Compound, Space group, Functional, Remark, Effective mass of electrons [m_e]
Cd5SeTe4, I-4, r2SCAN+rVV10, -, 0.09
Pb5STe4, R-3m, DFT (LDA), doubtful, 0.12